Simulation summary

Q: What does r2SCAN+rVV10 give for OH adsorbed on hydroxylated monoclinic ZrO2(-111), with 4.5 bridging OH per nm² (not dissociated, surface concentration 0.75E14 cm-2)?
A: The shortest bond from adsorbate O to surface Zr is 2.35 Å and the largest change in O-H bond length on adsorption is -0.003 Å.